With MEAM (force field), we obtain for CoCu (space group P4/mmm) a polycrystalline shear modulus in the Voigt-Reuss-Hill approximation of 79.40 GPa, a modulus of elasticity (Hill average) of 206.7 GPa, a ν (Hill average) of 0.302, a longitudinal sound speed in the polycrystalline material of 5.660 km s⁻¹, a transverse sound velocity v$_t$ of the polycrystalline aggregate of 3.016 km s⁻¹ and a θ$_D$ from elastic constants of 442.5 K.
With SevenNet-0 (machine-learned potential), we obtain for LaSbO4 (space group Cmc21) a polycrystalline shear modulus in the Voigt-Reuss-Hill approximation of 60.50 GPa, a modulus of elasticity (Hill average) of 156.2 GPa, an ω$_{max}$(Γ) of the simulation cell of 731.9 cm⁻¹, a ν (Hill average) of 0.291, a longitudinal sound speed in the polycrystalline material of 5.670 km s⁻¹ and a transverse sound velocity v$_t$ of the polycrystalline aggregate of 3.077 km s⁻¹.
Calculations on CoNi$_2$ (space group P-3m1) with PET-OMat-S (machine-learned potential) yield a polycrystalline shear modulus in the Voigt-Reuss-Hill approximation of 98.06 GPa, a modulus of elasticity (Hill average) of 251.8 GPa, a second-order elastic constant C$_{11}$ of 357.1 GPa, a second-order elastic constant C$_{12}$ of 130.3 GPa, a second-order elastic constant C$_{13}$ of 98.95 GPa and a second-order elastic constant C$_{33}$ of 379.4 GPa.
With PBE, we obtain for In$_2$AlN$_3$ (space group Cm) a polycrystalline shear modulus in the Voigt-Reuss-Hill approximation of 68.96 GPa, a modulus of elasticity (Hill average) of 178.1 GPa, a ν (Hill average) of 0.291, a Vickers hardness (empirical model) of 10.41 GPa, a longitudinal sound speed in the polycrystalline material of 6.305 km s⁻¹ and a transverse sound velocity v$_t$ of the polycrystalline aggregate of 3.422 km s⁻¹.
Calculations on Hf$_2$NbTi$_2$C$_5$ (space group R3m) with PET-OMAD-S (machine-learned potential) yield a polycrystalline shear modulus in the Voigt-Reuss-Hill approximation of 167.6 GPa, a modulus of elasticity (Hill average) of 410.9 GPa, a second-order elastic constant C$_{11}$ of 466.1 GPa, a second-order elastic constant C$_{12}$ of 135.3 GPa, a second-order elastic constant C$_{13}$ of 150.7 GPa and a second-order elastic constant C$_{33}$ of 440.5 GPa.
With SevenNet-0 (machine-learned potential), we obtain for VNbCN (space group P3m1) a polycrystalline shear modulus in the Voigt-Reuss-Hill approximation of 103.0 GPa, a modulus of elasticity (Hill average) of 273.9 GPa, a second-order elastic constant C$_{11}$ of 402.9 GPa, a second-order elastic constant C$_{12}$ of 193.7 GPa, a second-order elastic constant C$_{13}$ of 154.8 GPa and a second-order elastic constant C$_{33}$ of 619.6 GPa.
Calculations on ordered Hg$_{0.5}$Cd$_{0.5}$Te (space group P-4m2) with PBE yield a polycrystalline shear modulus in the Voigt-Reuss-Hill approximation of 15.40 GPa, a modulus of elasticity (Hill average) of 41.14 GPa, a second-order elastic constant C$_{11}$ of 64.33 GPa, a second-order elastic constant C$_{12}$ of 23.75 GPa, a second-order elastic constant C$_{13}$ of 36.11 GPa and a second-order elastic constant C$_{33}$ of 55.91 GPa.
Calculations on ordered Cd$_{0.8}$Hg$_{0.2}$S (space group I-4m2) with Stillinger-Weber (force field) yield a polycrystalline shear modulus in the Voigt-Reuss-Hill approximation of 37.69 GPa, a modulus of elasticity (Hill average) of 94.15 GPa, a second-order elastic constant C$_{11}$ of 115.6 GPa, a second-order elastic constant C$_{12}$ of 29.46 GPa, a second-order elastic constant C$_{13}$ of 41.86 GPa and a second-order elastic constant C$_{33}$ of 104.7 GPa.
Calculations on Zr$_4$C$_3$N (space group Pm-3m) with PET-OMAD-S (machine-learned potential) yield a polycrystalline shear modulus in the Voigt-Reuss-Hill approximation of 153.7 GPa, a modulus of elasticity (Hill average) of 374.4 GPa and a ΔH$_{mix}$ relative to ZrN (Fm-3m) and ZrC (Fm-3m) of -52.70 meV atom⁻¹.
Calculations on HgZn2Te3 (space group P3m1) with PBEsol yield a polycrystalline shear modulus in the Voigt-Reuss-Hill approximation of 19.44 GPa, a modulus of elasticity (Hill average) of 51.21 GPa, a second-order elastic constant C$_{11}$ of 75.49 GPa, a second-order elastic constant C$_{12}$ of 32.54 GPa and a second-order elastic constant C$_{13}$ of 29.92 GPa.
In the lab, CdTe (F-43m) shows a shear modulus of 14.2 GPa, a Young's modulus of 38.4 GPa, a C11 of 53.3 GPa (zinc blende), a C12 of 38.3 GPa (cubic, single crystal, 77 K, ultrasonic or resonance frequency), a C44 of 19.9 GPa (cubic, single crystal) and a Poisson's ratio of 0.4. With PET-OMat-S (machine-learned potential), we obtain for CdTe (cadmium telluride) a polycrystalline shear modulus in the Voigt-Reuss-Hill approximation of 12.80 GPa, a modulus of elasticity (Hill average) of 34.14 GPa, a second-order elastic constant C$_{11}$ of 44.24 GPa, a second-order elastic constant C$_{12}$ of 29.27 GPa, a second-order elastic constant C$_{44}$ of 18.32 GPa and a ν (Hill average) of 0.334.
Calculations on Al5SbP3As (space group P1) with MACE-MPA-0 (machine-learned potential) yield a polycrystalline shear modulus in the Voigt-Reuss-Hill approximation of 40.12 GPa, a modulus of elasticity (Hill average) of 104.0 GPa, an ω$_{max}$(Γ) of the simulation cell of 397.3 cm⁻¹ and a ΔH$_{mix}$ relative to Al$_5$P$_4$As (I-4) and Al$_5$Sb$_4$As (I-4) of 20.32 meV atom⁻¹.
Calculations on TaNbN2 (space group Pmc21) with PET-OMAD-S (machine-learned potential) yield a polycrystalline shear modulus in the Voigt-Reuss-Hill approximation of 62.72 GPa and a modulus of elasticity (Hill average) of 172.6 GPa.
Calculations on InScAlN$_3$ (space group Cm) with PET-OMat-S+D3(BJ) (machine-learned potential) yield a polycrystalline shear modulus in the Voigt-Reuss-Hill approximation of 63.37 GPa, a modulus of elasticity (Hill average) of 166.8 GPa, an ω$_{max}$(Γ) of the simulation cell of 731.5 cm⁻¹, a ν (Hill average) of 0.316, a longitudinal sound speed in the polycrystalline material of 7.033 km s⁻¹ and a transverse sound velocity v$_t$ of the polycrystalline aggregate of 3.646 km s⁻¹.
Calculations on HfTi$_2$N$_3$ (space group I4/mmm) with PET-OMat-S (machine-learned potential) yield a polycrystalline shear modulus in the Voigt-Reuss-Hill approximation of 147.5 GPa, a modulus of elasticity (Hill average) of 371.4 GPa, a second-order elastic constant C$_{11}$ of 464.6 GPa, a second-order elastic constant C$_{12}$ of 198.4 GPa, a second-order elastic constant C$_{13}$ of 125.4 GPa and a second-order elastic constant C$_{33}$ of 488.9 GPa.
Calculations on Mg2ZnHgSeTe3 (space group Aem2) with MACE-MPA-0 (machine-learned potential) yield a polycrystalline shear modulus in the Voigt-Reuss-Hill approximation of 14.78 GPa, a modulus of elasticity (Hill average) of 39.21 GPa, an ω$_{max}$(Γ) of the simulation cell of 248.8 cm⁻¹, a ΔH$_{mix}$ relative to Mg$_2$Hg$_2$SeTe$_3$ (Pmm2) and Mg$_2$Zn$_2$SeTe$_3$ (Pmm2) of -1.109 meV atom⁻¹, a ν (Hill average) of 0.326 and a longitudinal sound speed in the polycrystalline material of 3.386 km s⁻¹.